First-principles data

When the O-loss channel forming MoS2⁻ in DEA to gaseous MoOS2 is calculated with ωB97M-V//ωB97X-D3(BJ) (remark: not checked against measurements; unsure, as CCSD(T) disagrees), the thermochemical reaction threshold ΔE(0 K) is 2.97 eV.
When intact adsorbed HNMe2 on O-terminated TiN(111) (1 ML of O on the sites of the next N layer, with H on one third of the O atoms) (surface coverage 1.08 nm⁻²) is calculated with r²SCAN on r²SCAN+rVV10 geometries (remark: an idealized termination; at best metastable, as a reacted form is lower), the work function of the adsorbate-covered surface is 2.33 eV.